{"compound": "dissociative (e,2e) reaction of gas-phase SbHCl2 leading to neutral SbHCl and the Cl⁺ ion", "method": "PBE0-D3(BJ)//ωB97X-D3(BJ)", "remark": "not checked against measurements", "thermochemical onset at 0 K [eV]": 16.26}
{"compound": "gaseous Mo(MeCp)2", "system": "name: bis(methylcyclopentadienyl)molybdenum", "method": "ωB97M-V//ωB97X-D3(BJ)", "remark": "the singlet is spin-contaminated, so the true gap is probably about twice this", "electronic energy of the singlet state with respect to the triplet state [eV]": 0.24}
{"compound": "diffusion of the pair of substitutional S and a vacancy on Al sites along the Σ5 (210)[001] symmetric tilt grain boundary in L12 Al3Sc", "method": "DFT (PBEsol)", "remark": "not checked against measurements", "ΔEm ([001]) [eV]": 1.36, "ΔEm ([1-20]) [eV]": 1.52, "lowest activation energy for migration along the boundary minus that in the bulk [eV]": 0.01, "migration barrier in the easiest direction minus the bulk's, plus the segregation energy [eV]": -2.20}
{"compound": "SiO2 on strained Si0.75Ge0.25(110) lattice-matched in plane to Si", "system": "Si atom (bonded to 3 O at 1.62 to 1.63 Å and 1 Si at 2.55 Å; 1.3 Å from the defect's centre; 5.3 Å into the amorphous SiO2 from the interface) at an O vacancy (charge 0; 5.5 Å into the amorphous SiO2 from the interface) in a stack", "method": "HSE06 ΔSCF", "remark": "atoms' shifts narrowly missed their lab check; one small model of the interface; the frozen core made Si's shifts 12% too large in test molecules", "Si 2p core-level shift (CLS) referenced to the same atom in the defect-free cell [eV]": -0.56}
{"compound": "alpha-quartz SiO2", "space_group": "#154", "system": "H_i-F_i complex, charge 0, C1 symmetry, local vibrational mode: the highest of 3, mainly a stretch of O-H", "method": "HSE06 at r2SCAN's lattice", "harmonic vibrational frequency (72-site supercell, single k-point) [1/cm]": 3691}
{"compound": "a-HfO2 slab with 6.7 surface OH per nm²", "system": "reaction O-H* + HfCpCl3 → O-Hf(C5H5)Cl2* + HCl (HfCpCl3 = trichloro(cyclopentadienyl)hafnium) at a full inhibitor layer of (dimethylamino)trimethylsilane (bound by SiMe3(NMe2) + H* → SiC3H9* + C2H7N; 2.5 per nm²), less one molecule per cell,, 1.19 nm² slab cell, gas phase at 10 Pa", "method": "transition-state theory on rev-vdW-DF2//r2SCAN+rVV10", "remark": "not checked against measurements; one patch of a glass that a learned potential made; with estimated vibrations", "log10(r_net / s⁻¹) per site at 150 °C, competing reactions neglected": -2.7, "log10(r_net / s⁻¹) per site at 250 °C, competing reactions neglected": -2.6, "log10(r_net / s⁻¹) per site at 350 °C, competing reactions neglected": -2.5}
{"compound": "amorphous mixed oxide of indium, gallium and zinc in the atomic proportions 1:1:2", "system": "Zn atom (bonded to 4 O; 3.87 Å from the defect) at an O vacancy (charge +2; the missing O was bonded to 1 In and 3 Zn; nearest metals Zn at 2.0 Å, Zn at 2.0 Å, Zn at 2.3 Å, In at 2.4 Å and In at 3.3 Å)", "method": "r2SCAN meta-GGA", "remark": "such values missed their lab check; a learned potential made the glass; includes a lasting rearrangement of the glass", "⁶⁷Zn quadrupolar coupling constant C_Q [MHz]": -22.3, "electric-field-gradient (EFG) asymmetry η": 0.83}
{"compound": "TaN(10-11) surface reaction CH3C(CH3)CH3* → CH3C(CH2)CH3* + H* (ε phase, N-terminated slab)", "method": "optB88-vdW//rev-vdW-DF2", "remark": "the same calculation in rev-vdW-DF2 missed its lab check", "reaction barrier measured from the adsorbed reactant [eV]": 0.12}
{"compound": "Ge(001)-(2×1):H surface, apart from the reacting sites", "system": "reaction NH3(g) → NH2* + H* (dissociative adsorption) at the two atoms of one dimer (bare Ge and bare Ge), surface cell area 2.56 nm²", "method": "r2SCAN+rVV10", "transition-state interatomic distance of the N–Ge bond made in the reaction [angstrom]": 1.96, "transition-state interatomic distance of the H–Ge bond made in the reaction [angstrom]": 1.76, "TS bond length of the N–H bond that is cleaved [angstrom]": 1.53, "minimum possible magnitude of the imaginary frequency at the saddle point [1/cm]": 1220}
{"compound": "β-Ga2O3(010) prehydroxylated to 5.8 terminal and 5.8 bridging OH per nm² and then modified by exchanging 8.7 OH per nm² for Cl", "system": "surface unit cell of 1.37 nm²", "method": "r2SCAN+rVV10", "remark": "a rebuilt layer, which a real surface needn't reach; from a provisional projection", "pre-modification mean ICOHP of the back bonds to O that survive, at surface Ga that becomes bonded to 1 added Cl [eV]": -5.40, "avg. ICOHP (Ga–O back bonds, intact), after modification, surface Ga bound to 1 added Cl [eV]": -5.18}
{"compound": "gaseous WHCl", "system": "name: chlorohydridotungsten", "method": "ωB97X-D3(BJ)", "W–H distance [angstrom]": 1.723, "W–Cl distance [angstrom]": 2.266, "Cl–W–H angle [degrees]": 121}
{"compound": "electron-impact ion-pair formation from gas-phase NClBr2 giving NClBr⁺ and Br⁻", "method": "B2GP-PLYP-D3(BJ)//ωB97X-D3(BJ)", "remark": "not checked against measurements", "thermochemical onset at 0 K [eV]": 7.58}
{"compound": "F on O's site in amorphous In-Ga-Zn oxide (In:Ga:Zn = 3:2:1)", "system": "charge -1, as a fluoride ion, with two electrons trapped near it, with F bonded to Zn at 2.09 Å, Ga at 2.14 Å, In at 2.16 Å", "method": "r2SCAN meta-GGA", "remark": "a learned potential made the glass; in a larger cell the conduction band may take its electrons", "highest harmonic vibrational frequency of the defect atoms (host fixed) [1/cm]": 389, "net Bader charge of that fluorine atom [e]": -0.80}
{"compound": "gaseous Mo(NH2)(OH)Cl3", "method": "ωB97M-V//ωB97X-D3(BJ)", "2S + 1 of the lowest-energy spin state": 2}
{"compound": "CH3CH(CH2)CH3 transfer from Al(CH3CH(CH2)CH3)3I* to the Al-terminated Al3Ta(110) surface to give Al(CH3CH(CH2)CH3)2I* and CH3CH(CH2)CH3*", "method": "rev-vdW-DF2", "remark": "this method puts whole depositions too far uphill", "reaction energy for separately adsorbed reactants and products [eV]": -0.42}
{"compound": "bare Si(100), with buckled dimers (p(2×2))", "system": "reaction SiCl4 → SiCl3* + Cl* (dissociative adsorption), 1.18 nm² cell", "method": "r2SCAN+rVV10", "outward dipole change Δμ per cell (TS − initial surface) [e Å]": -0.58, "Hirshfeld charge Q_Hirsh (reacting Cl, TS) [e]": -0.10, "change in the cell's outward dipole (with the products adsorbed, from the surface before the step) [e Å]": -0.14}
{"compound": "Pca2₁ Hf0.5Zr0.5O2 with Ba on 6.25% and Ta on 12.5% of the cation sites", "system": "no applied stress, random alloy modelled by one Hf13Zr13Ta4Ba2O64 SQS, single-domain, axis convention: 1 the longest axis, 3 parallel to P on the fluorite-referenced branch", "method": "HSE06 hybrid DFT", "remark": "not checked against measurements", "piezoelectric tensor element e33 [C m⁻²]": -2.05, "piezoelectric tensor element e31 [C m⁻²]": -3.52, "piezoelectric tensor element e32 [C m⁻²]": -2.50, "piezoelectric tensor element e15 [C m⁻²]": -0.53, "piezoelectric tensor element e24 [C m⁻²]": 0.34}
{"compound": "the aqueous cleavage of the Si-O bond of Si(OSiH3)2F-OSiH3 (a cluster model of SiO2) by NH3", "system": "3 further explicit waters, etchant at 1 mol/L, an alternative to the lowest path found, associative path", "method": "LC-ωPBE-D3(BJ)/SMD//B3LYP-D4", "remark": "this method missed its lab check; the vibrations don't confirm a saddle", "ΔG‡ at 25 °C (maximum rise in G from the reactants or any prior minimum) [kJ mol⁻¹]": 73.7}
{"compound": "As-doped Ir(100) (one substitutional As in the topmost layer)", "system": "As moves off-site on relaxation", "method": "r2SCAN+rVV10 on rescaled rev-vdW-DF2 geometries", "remark": "the same calculation in rev-vdW-DF2 missed its lab check on pure metals; the real surface reconstructs, unlike this one", "substitution energy E_sub with AsH3 gas minus 3/2 H2 as the As reservoir and solid Ir as the Ir reservoir [eV]": -2.44, "segregation energy E_seg with respect to the same type of site at a depth of 3.8 Å (negative if this site is favoured) [eV]": -3.43}
{"compound": "O at an interstitial site in a-InGaZnO4", "system": "at a site where it rests at charge 0 as a peroxide ion, with O bonded to Ga at 1.88 Å, Zn at 1.98 Å, and O bonded to Zn at 2.02 Å, In at 2.45 Å, Fermi level at the conduction band minimum, against ½O2", "method": "DD-PBE0", "remark": "a learned potential made the glass; not checked against measurements, and a related check on crystals missed; a single hole may be bound too weakly; one site in one model; includes a lasting rearrangement of the glass", "formation energy of the defect in the -1 charge state [eV]": -0.37}
{"compound": "gaseous SeBr", "method": "PBE0-D3(BJ)", "central-atom-to-ligand Se-Br distance [angstrom]": 2.261, "IAO atomic charge at the Se centre [e]": 0.04, "Bader charge of the central Se atom [e]": 0.16}
{"compound": "clean Si-Co-Si trilayer-terminated CoSi2(111)", "system": "surface Co atom (bonded to 7 Si, and to Zr of the adsorbate; 0.4 Å below the adsorbate-free surface's top heavy atom) beside intact adsorbed ZrCl4, coverage = 0.91/nm2", "method": "r2SCAN on r2SCAN+rVV10 geometries", "remark": "at best metastable, as a reacted form is lower", "Bader atomic charge q(Co) in the electronic ground state [e]": -1.18, "net Bader charge of the core-ionized cobalt atom, core-hole charge included [e]": -0.90}
{"compound": "gaseous cyclo[CH2CH2CH2CH2CH2CH2CHCH]", "system": "10 Pa in 100 Pa of N2", "method": "unimolecular rate theory on CCSD(T)//PBE0-D3(BJ)", "remark": "the same calculation in ωB97M-V missed its lab check on main-group rates; faster routes may be missing", "base-10 logarithm of the total one-step unimolecular dissociation rate in s⁻¹ at 100 °C": -25.8, "base-10 logarithm of the total one-step unimolecular dissociation rate in s⁻¹ at 200 °C": -17.6, "base-10 logarithm of the total one-step unimolecular dissociation rate in s⁻¹ at 300 °C": -12.3, "base-10 logarithm of the total one-step unimolecular dissociation rate in s⁻¹ at 400 °C": -8.5, "decomposition temperature at a total one-step unimolecular rate of 0.01 s⁻¹ [°C]": 675}
{"compound": "isolated Ca⁰–Ca⁰ atom pair", "system": "lowest electronic state found, head-on collision, vs. center-of-mass energy", "method": "scalar-relativistic PBE0", "remark": "not checked against measurements", "distance of closest approach at 1000 eV [angstrom]": 0.4778, "distance of closest approach at 3000 eV [angstrom]": 0.3123}